First-principles data

## wurtzite AlN in P63mc, Ge on Al's site next to Si on Al's site, charge +1, spin 1/2, about Cs symmetry, nucleus: Al with 4 N at 1.88 to 1.90 Å, 6.21 Å from the atom with the most spin, mean of 2 alike
r²SCAN on HSE06 geometries results
remark: this charge is never the stable one; rough, as it's sensitive to the k-mesh; the isotropic part lacks core polarization
isotropic hyperfine parameter a for ²⁷Al: 10.3 MHz
²⁷Al anisotropic hyperfine constant b (A∥ = a + 2b): 0.20 MHz